MgHfF6 (#12) (on the lattice of MgTiF6) was studied in DFT-r2SCAN, where its mean nearest-neighbor separation equals 1.951 Å and its ⟨d⟩ from the Hf site to its 6 NNs equals 1.990 Å.